Computed values

1. W/o-Hf0.5Zr0.5O2/W stack in short circuit ((001)-oriented Pca2_1 film, (110)-oriented metal), 8 cation planes thick, ordered alloy, bcc W strained to fit the film, abrupt single-domain model, polarization counted from cubic fluorite, with Sr in place of all the outermost cations and 1 O removed for each outermost cation at its top interface, polarized away from the top interface, at the interface that the polarization points away from: r2SCAN+rVV10 (remark: not checked against measurements; the film reconstructed here) film–electrode spacing, measured from the outermost cations to the first electrode plane 3.12 Å, Δz_buckling (first electrode layer) 0.46 Å, area-normalized Bader charge of the adjacent half-electrode 1.67 e/nm²
2. ferroelectric Pca2_1 HfO2(001) film sandwiched between Hf-terminated HfN(111) electrodes under short-circuit conditions, 8 cation planes thick, rock-salt HfN strained to fit the film, abrupt single-domain model, polarization counted from cubic fluorite, at the interface that the polarization points away from: r2SCAN+rVV10 (remark: not checked against measurements; the electrode is strained by up to 5.8%) film–electrode spacing, measured from the outermost cations to the first electrode plane 2.93 Å, Δz_buckling (first electrode layer) 0.12 Å, area-normalized Bader charge of the adjacent half-electrode 5.89 e/nm², mean O Bader charge (outermost O sites of the film) -1.39 e, maximum protrusion of film oxygen beyond the film's outermost cations 1.62 Å
3. a shorted capacitor of polar (Pca21) ZrO2 (111) between Co(0001) electrodes, 6 cation planes thick, hcp Co strained to fit the film, abrupt single-domain model, polarization counted from cubic fluorite, at the interface that the polarization points away from: r2SCAN+rVV10 (remark: not checked against measurements; an electrode reconstructed) film–electrode spacing, measured from the outermost cations to the first electrode plane 2.79 Å, Δz_buckling (first electrode layer) 0.35 Å, area-normalized Bader charge of the adjacent half-electrode 1.60 e/nm², mean magnetic moment in the electrode's first plane 1.83 μB, mean O Bader charge (outermost O sites of the film) -1.29 e, maximum protrusion of film oxygen beyond the film's outermost cations 1.29 Å
4. wurtzite-phase Al0.67Sc0.33N (0001) layer between two grounded Ti-terminated TiN (111) contacts, 8 cation planes thick, ordered alloy with zigzag chains of the rarer cation, rock-salt TiN strained to fit the film, abrupt single-domain model, with Ta in place of the metal of the electrode's first plane at its top interface, polarized away from the top interface, at the interface that the polarization points away from: r2SCAN+rVV10 (remark: not checked against measurements; the electrode is strained by up to 5.6%; an electrode reconstructed) film–electrode spacing, measured from the outermost cations to the first electrode plane 2.52 Å, Δz_buckling (first electrode layer) 0.13 Å, area-normalized Bader charge of the adjacent half-electrode 4.97 e/nm², mean N Bader charge (outermost N sites of the film) -2.11 e, maximum protrusion of film nitrogen beyond the film's outermost cations 0.88 Å
5. a shorted capacitor of wurtzite Al0.67Sc0.33N (0001) between Mo(110) electrodes, 8 cation planes thick, ordered alloy with zigzag chains of the rarer cation, bcc Mo strained to fit the film, single domain, with 1/3 O added for each outermost cation at its top interface, polarized away from the top interface, at the interface that the polarization points toward: r2SCAN+rVV10 (remark: not checked against measurements; an interface reacted) film–electrode spacing, measured from the outermost cations to the first electrode plane 2.59 Å, Δz_buckling (first electrode layer) 0.46 Å, area-normalized Bader charge of the adjacent half-electrode -3.19 e/nm², mean N Bader charge (outermost N sites of the film) -2.21 e, maximum protrusion of film nitrogen beyond the film's outermost cations -0.32 Å
6. short-circuited CoSi2/o-Hf0.5Zr0.5O2/CoSi2 heterostructure (polar Pca2_1 phase, Si-terminated electrodes, all layers (001)-oriented), 8 cation planes thick, ordered alloy, fluorite-type CoSi2 strained to fit the film, abrupt single-domain model, polarization counted from cubic fluorite, with 1/2 O removed for each outermost cation at its top interface, polarized away from the top interface, at the interface that the polarization points away from: r2SCAN+rVV10 (remark: not checked against measurements; the electrode is strained by up to 5.1%) film–electrode spacing, measured from the outermost cations to the first electrode plane 2.56 Å, Δz_buckling (first electrode layer) 0.27 Å, area-normalized Bader charge of the adjacent half-electrode -0.48 e/nm², mean O Bader charge (outermost O sites of the film) -1.51 e, maximum protrusion of film oxygen beyond the film's outermost cations 1.05 Å
7. short-circuited RuAl(110)/Hf0.5Zr0.5O2(001)/RuAl(110) capacitor with a ferroelectric Pca2_1 film, 8 cation planes thick, ordered alloy, CsCl-type RuAl strained to fit the film, abrupt single-domain model, polarization counted from cubic fluorite, with 1 O removed for each outermost cation at its top interface, polarized toward the top interface, at the interface that the polarization points away from: r2SCAN+rVV10 (remark: not checked against measurements) film–electrode spacing, measured from the outermost cations to the first electrode plane 2.68 Å, Δz_buckling (first electrode layer) 0.28 Å, area-normalized Bader charge of the adjacent half-electrode 3.75 e/nm², mean O Bader charge (outermost O sites of the film) -1.40 e, maximum protrusion of film oxygen beyond the film's outermost cations 1.52 Å
8. Mo/o-ZrO2/Mo stack in short circuit ((001)-oriented Pca2_1 film, (110)-oriented metal), 8 cation planes thick, bcc Mo strained to fit the film, abrupt single-domain model, polarization counted from cubic fluorite, with 1/2 O added and 1/2 H added for each outermost cation at its top interface, polarized toward the top interface, at the interface that the polarization points away from: r2SCAN+rVV10 (remark: not checked against measurements) film–electrode spacing, measured from the outermost cations to the first electrode plane 2.79 Å, Δz_buckling (first electrode layer) 0.29 Å, area-normalized Bader charge of the adjacent half-electrode 3.03 e/nm², mean O Bader charge (outermost O sites of the film) -1.25 e, maximum protrusion of film oxygen beyond the film's outermost cations 1.50 Å
9. Pca2_1 Hf0.5Zr0.5O2(111) ferroelectric capacitor with Rh(111) electrodes under short-circuit boundary conditions, 6 cation planes thick, ordered alloy, fcc Rh strained to fit the film, abrupt single-domain model, polarization counted from cubic fluorite, with 1/2 O removed for each outermost cation at its top interface, polarized away from the top interface, at the interface that the polarization points away from: r2SCAN+rVV10 (remark: not checked against measurements) film–electrode spacing, measured from the outermost cations to the first electrode plane 2.50 Å, Δz_buckling (first electrode layer) 0.28 Å, area-normalized Bader charge of the adjacent half-electrode -2.85 e/nm², mean O Bader charge (outermost O sites of the film) -1.25 e, maximum protrusion of film oxygen beyond the film's outermost cations 0.51 Å
10. short-circuited Al/BaTiO3/Al heterostructure (tetragonal P4mm film, all layers (001)-oriented), 17 cation planes thick, ending in BaO, fcc Al strained to fit the film, started as one domain, polarity named as it started, at the interface that the polarization points toward: r2SCAN+rVV10 (remark: not checked against measurements; the film split into two opposed domains, so its polarization and field are only means; an electrode reconstructed) film–electrode spacing, measured from the outermost cations to the first electrode plane 2.82 Å, Δz_buckling (first electrode layer) 1.01 Å, area-normalized Bader charge of the adjacent half-electrode 3.35 e/nm², mean O Bader charge (outermost O sites of the film) -1.58 e, maximum protrusion of film oxygen beyond the film's outermost cations 0.53 Å
11. a shorted capacitor of tetragonal (P4mm) KNbO3 (001) between Co-ended CoAl(001) electrodes, 16 cation planes thick, ending in NbO2 below and KO above, CsCl-type CoAl strained to fit the film, abrupt single-domain model, polarized toward the top interface, reached by spontaneous reversal from the opposite polarity, at the interface that the polarization points toward: r2SCAN+rVV10 (remark: not checked against measurements) film–electrode spacing, measured from the outermost cations to the first electrode plane 2.26 Å, Δz_buckling (first electrode layer) 0.24 Å, area-normalized Bader charge of the adjacent half-electrode 0.92 e/nm², mean O Bader charge (outermost O sites of the film) -1.16 e, maximum protrusion of film oxygen beyond the film's outermost cations 0.20 Å
12. a shorted capacitor of polar (Pca21) Hf0.5Zr0.5O2 (111) between Pt(111) electrodes, 6 cation planes thick, ordered alloy, fcc Pt strained to fit the film, abrupt single-domain model, polarization counted from cubic fluorite, with 1/2 O added for each outermost cation at its top interface, polarized away from the top interface, at the interface that the polarization points toward: r2SCAN+rVV10 (remark: not checked against measurements; an electrode reconstructed) film–electrode spacing, measured from the outermost cations to the first electrode plane 2.77 Å, Δz_buckling (first electrode layer) 0.33 Å, area-normalized Bader charge of the adjacent half-electrode -1.45 e/nm², mean O Bader charge (outermost O sites of the film) -1.22 e, maximum protrusion of film oxygen beyond the film's outermost cations 0.86 Å
13. short-circuited Pt/BaTiO3/Pt heterostructure (tetragonal P4mm film, all layers (001)-oriented), 17 cation planes thick, ending in BaO, fcc Pt strained to fit the film, abrupt single-domain model, with Sr in place of all the outermost cations at its top interface, polarized toward the top interface, at the interface that the polarization points away from: r2SCAN+rVV10 (remark: not checked against measurements) film–electrode spacing, measured from the outermost cations to the first electrode plane 2.65 Å, Δz_buckling (first electrode layer) 0.46 Å, area-normalized Bader charge of the adjacent half-electrode -0.10 e/nm², mean O Bader charge (outermost O sites of the film) -1.18 e, maximum protrusion of film oxygen beyond the film's outermost cations 0.31 Å
14. Mo/o-Hf0.5Zr0.5O2/Mo stack in short circuit ((001)-oriented Pca2_1 film, (110)-oriented metal), 8 cation planes thick, ordered alloy, bcc Mo strained to fit the film, abrupt single-domain model, polarization counted from cubic fluorite, with Ta in place of the metal of the electrode's first plane at its top interface, polarized away from the top interface, at the interface that the polarization points away from: r2SCAN+rVV10 (remark: not checked against measurements) film–electrode spacing, measured from the outermost cations to the first electrode plane 2.85 Å, Δz_buckling (first electrode layer) 0.29 Å, area-normalized Bader charge of the adjacent half-electrode 4.63 e/nm², mean O Bader charge (outermost O sites of the film) -1.35 e, maximum protrusion of film oxygen beyond the film's outermost cations 1.49 Å
15. a shorted capacitor of tetragonal (P4mm) PbTiO3 (001) between Ag(001) electrodes, 16 cation planes thick, ending in TiO2 below and PbO above, fcc Ag strained to fit the film, abrupt single-domain model, polarized toward the top interface, reached by spontaneous reversal from the opposite polarity, at the interface that the polarization points away from: r2SCAN+rVV10 (remark: not checked against measurements; the electrode is strained by up to 5.0%; the film reconstructed here) film–electrode spacing, measured from the outermost cations to the first electrode plane 2.57 Å, Δz_buckling (first electrode layer) 0.02 Å, area-normalized Bader charge of the adjacent half-electrode 2.31 e/nm², mean O Bader charge (outermost O sites of the film) -1.19 e, maximum protrusion of film oxygen beyond the film's outermost cations 0.34 Å
16. shorted capacitor of polar (Pca21) Hf0.5Zr0.5O2 (001) on Ti-ended TiN(111) and under Au(111), 8 cation planes thick, ordered alloy, rock-salt TiN and fcc Au strained to fit the film, abrupt single-domain model, polarization counted from cubic fluorite, polarized toward the top interface, at the interface that the polarization points away from: r2SCAN+rVV10 (remark: not checked against measurements; an electrode reconstructed) film–electrode spacing, measured from the outermost cations to the first electrode plane 2.83 Å, Δz_buckling (first electrode layer) 0.14 Å, area-normalized Bader charge of the adjacent half-electrode 6.38 e/nm², mean O Bader charge (outermost O sites of the film) -1.40 e, maximum protrusion of film oxygen beyond the film's outermost cations 1.73 Å
17. a shorted capacitor of polar (Pca21) Hf0.5Zr0.5O2 (001) between Ti-ended TiN(111) electrodes, 8 cation planes thick, ordered alloy, rock-salt TiN strained to fit the film, single domain, polarization counted from cubic fluorite, with Ge in place of all the outermost cations at its top interface, polarized away from the top interface, at the interface that the polarization points toward: r2SCAN+rVV10 (remark: not checked against measurements; an interface reacted; the film became distorted at an interface; the film reconstructed here) film–electrode spacing, measured from the outermost cations to the first electrode plane 2.66 Å, Δz_buckling (first electrode layer) 0.16 Å, area-normalized Bader charge of the adjacent half-electrode 5.87 e/nm², mean O Bader charge (outermost O sites of the film) -1.41 e, maximum protrusion of film oxygen beyond the film's outermost cations 1.57 Å